DFT results

According to PBEsol, trigonal MgCdZn2O4 (space group P3m1, #156) (+2% biaxial strain in the (11-20) plane, other dimensions held) has a mean distance to the closest neighbouring atom of 2.017 Å, a smallest first-neighbour distance of magnesium of 1.990 Å and a first-shell Mg bond distance (max.) of 2.026 Å.